crystal; symmetry; functional; hole conductivity effective mass (directional harmonic mean) [m₀]; GH [GPa]; modulus of elasticity (Hill average) [GPa]; Poisson's ratio (Voigt–Reuss–Hill average); longitudinal acoustic velocity (polycrystalline average) [km s⁻¹]
Li2HgSiSTe3; Cm; PBEsol; 0.725; 11.99; 31.84; 0.328; 3.042